First-principles data

DFT-r2SCAN run on Ni2Si (space group #62), O interstitial migration, at the highest saddle for diffusion in three dimensions, O next to 1 Si and 2 Ni finished: energy ħω of the lower of the two O modes transverse to the diffusion path (frozen lattice) = 53 meV, upper local-mode energy ħω_⊥ of oxygen transverse to the path (frozen host) = 90 meV
rev-vdW-DF2 run on cluster of 2 Ir atoms on graphene, lowest form found, unreacted with the surface (remark: the same calculation in r2SCAN+rVV10 missed its lab check) finished: cluster binding energy per atom vs. separated adatoms on the surface (positive = bound) = 1.65 eV, energy to remove one atom from the cluster as an isolated adatom = 3.30 eV, excess energy per atom relative to the bulk metal = 4.54 eV, cluster binding energy per atom with respect to atoms in vacuum (> 0 if bound) = 3.17 eV
harmonic transition-state theory on optB88-vdW//rev-vdW-DF2 run on dissociation of adsorbed CpH into adsorbed Cp and H on the Al-terminated RuAl(100) surface (remark: the same calculation in rev-vdW-DF2 missed its lab check on barriers) finished: log₁₀ of the forward rate constant kf (s⁻¹) at 200 °C = 6.4, log₁₀ of the forward rate constant kf (s⁻¹) at 300 °C = 7.7, log₁₀ of the forward rate constant kf (s⁻¹) at 400 °C = 8.6, log10 of the site-normalized backward rate constant in s⁻¹ at unit coverages, 300 °C = 5.2, base-10 logarithm of the reactive sticking coefficient at 300 °C = 0.0
scalar-relativistic Hartree-Fock run on isolated system of one neutral gold atom and one neutral lead atom, lowest electronic state found, relative to the separate atoms (remark: not checked against measurements; lacks spin-orbit coupling, which matters here) finished: energy relative to the separated atoms at R = 2 Å = 4.509 eV, energy relative to the separated atoms at R = 2.2 Å = 1.005 eV, energy relative to the separated atoms at R = 2.4 Å = -0.391 eV
HSE06 ΔSCF on r2SCAN+rVV10 geometries run on H-covered Si(100)-p(2×1) with all dimers doubly occupied (one H per dimer Si), Si atom (in Cl5Si2; bonded to 3 Cl and Si) of the adsorbed product of the step Si-H* + Si2Cl6 → Si-Si(SiCl3)Cl2* + HCl (SiCl3 = trichlorosilyl), coverage 0.85 per nm² (remark: its lab check passed, but had no case like this; the product may have lower forms) finished: BE(Si 2p3/2) relative to E_vac of the surface prior to adsorption (single-line experimental calibration) = 107.55 eV, Si 2p3/2 CLS relative to the substrate component = 3.64 eV
transition-state theory on optB88-vdW//r2SCAN+rVV10 run on bare Cu(111), reaction HfCp2Cl2 → Hf(C5H5)Cl2* + C5H5* (HfCp2Cl2 = dichlorobis(cyclopentadienyl)hafnium), 0.88 nm² cell, gas at 10 Pa (remark: r2SCAN+rVV10 missed its lab check on sticking probabilities; a higher saddle may lie on the way; crowded by its periodic images; the saddle covers only part of the step) finished: kB T² d ln k/dT for the reaction from the adsorbed state at 250 °C = 1.15 eV, log10 of the first-order rate constant for reaction of the adsorbed species, in s⁻¹, at 250 °C = 1.4, common logarithm of the rate coefficient for the reverse process (per second) at 250 °C = 2.9, log10 of the site-normalised forward rate (s⁻¹) at 250 °C, reverse step neglected = -3.7
r2SCAN-D4//ωB97X-D3(BJ) run on gas-phase dissociation AlCl(SMe) → AlCl + SMe (remark: not checked against measurements) finished: bond dissociation energy at 0 K = 2.03 eV
a mean-field microkinetic model on optB88-vdW//rev-vdW-DF2 (worse than guessing on published processes) run on AB-type thermal Ru ALD on Ru(0001) (A = Ru(EtPh)(chd), B = H2O), doses: 10 Pa for 2 s then 100 Pa for 10 s, with 5 s purges, PhEt: ethylbenzene, chd: 1,3-cyclohexadiene (remark: this model missed its lab check; the model has no sink for the precursor's carbon, so any that stays limits growth; no growth of Ru, with solid C favoured; that may be false, as this functional puts deposition too far uphill) finished: net Ru deposition per ALD cycle at 100 °C = 0.00 atoms/nm², net Ru deposition per ALD cycle at 200 °C = 0.00 atoms/nm²
DFT-r2SCAN run on alpha-quartz SiO2, C at the O position (CO), net spin 1 μB at charge -1 and 0 μB at charge -2 (remark: such values missed their lab check) finished: structural relaxation energy of the q = -1 state from the atomic positions of the q = -2 state = 1.59 eV, structural relaxation energy of the q = -2 state from the atomic positions of the q = -1 state = 2.30 eV
r2SCAN+rVV10 run on Pca21 Hf0.5Zr0.5O2(001) capacitor with VO2-terminated SrVO3(001) electrodes under short-circuit boundary conditions, 8 cation planes thick, ordered alloy, cubic perovskite SrVO3 strained to fit the film, abrupt single-domain model, polarization counted from cubic fluorite (remark: the same calculation in HSE06 missed its lab check; the electrode is strained by up to 6.8%; an electrode reconstructed; sensitive to spin) finished: conduction-band offset from the electrode Fermi level (P away from the interface) = 2.66 eV, electron barrier Φe at the interface with positive bound polarization charge = 2.71 eV, hole Schottky barrier height with polarization pointing away from the interface = 1.95 eV, hole barrier height for polarization directed toward the interface = 1.90 eV
DFT-r2SCAN run on amorphous In-Ga-Zn oxide (In:Ga:Zn = 2:2:1), O atom (bonded to 3 In and 1 Ga; 3.73 Å from the defect) at interstitial H (charge -1; as a hydroxyl; nearest metals Zn at 2.4 Å, Zn at 2.5 Å, In at 2.8 Å, In at 2.9 Å and In at 2.9 Å) (remark: not checked against measurements; a learned potential made the glass; metals trap two of the electrons, and in HSE06 such forms are almost never as stable as charge +1; includes a lasting rearrangement of the glass; without the cell's charged background, about 0.2 eV higher per unit of positive charge; with the core hole its sign may differ) finished: O 1s binding energy shift in the initial-state approximation, relative to the O mean in the pristine film = 0.23 eV, initial-state chemical shift of the O 1s XPS binding energy from the same atom's defect-free value = 0.00 eV
PBEsol on r2SCAN+rVV10 geometries run on isolated slab with 8 metal-atom layers built from bulk P42/nmc ZrO2 in the (100) orientation, indexed on a 3.6 × 3.6 × 5.2 Å cell, with 1 H2O taken up on each face per 37 Å² cell (remark: the same calculation in r2SCAN+rVV10 missed its lab check; it may have no barrier to the lower form; rough, as the bare film leaves this phase; only metastable) finished: ΔE_ads per H2O vs. the bare slab (exothermic if negative) = -1.196 eV
DFT-r2SCAN run on amorphous In-Ga-Zn-O (In:Ga:Zn = 2:1:2), O atom (neighbours Zn at 2.02 Å (which has 3 O), In at 2.19 Å (6 O), In at 2.22 Å (5 O), In at 2.24 Å (6 O); 3.19 Å from the defect) at interstitial H (charge -1; as H on metal; nearest metals Zn at 1.6 Å, Ga at 1.8 Å, In at 3.0 Å, Zn at 3.5 Å and In at 3.5 Å) (remark: not checked against measurements; a learned potential made the glass; usually not the lowest form at this charge; includes a lasting rearrangement of the glass; without the cell's charged background, about 0.2 eV higher per unit of positive charge; with the core hole its sign may differ) finished: O 1s binding energy shift in the initial-state approximation, relative to the O mean in the pristine film = 0.27 eV, initial-state chemical shift of the O 1s XPS binding energy from the same atom's defect-free value = 0.27 eV
B3LYP-D4/C-PCM with no outer waters run on aqueous [CoF(H2O)5]⁺ ion, octahedral, quartet finished: O-H bond distance (most positive H) = 0.971 Å, vibrational ZPE = 322.2 kJ/mol, number of atoms coordinated to Co = 6
DFT-r2SCAN run on a-In-Ga-Zn-O (In:Ga:Zn = 2:1:1) containing an H_i defect, 171-atom sample no. 8 (remark: a learned potential made the glass; not checked against measurements) finished: average site energy over all O sites, referenced to the lowest-energy configuration found, q = +1 = 1.15 eV, standard deviation of the O-site energies, all sites, +1 charge state = 0.40 eV
ωB97M-V/SMD//B3LYP-D4 run on the aqueous cleavage of the Si-O bond of Si(CH3)2(OH)-OSiH3 (a cluster model of a low-k organosilicate) by water, 3 further explicit waters, in pure water, associative path (remark: this method missed its lab check) finished: free energy of the pre-reaction complex with respect to the isolated reactants at 25 °C = 17.6 kJ/mol, Gibbs free energy of the intermediate (adduct) relative to the separated reactants at 25 °C = 129.3 kJ/mol, free energy of the product complex with respect to the isolated reactants at 25 °C = 28.8 kJ/mol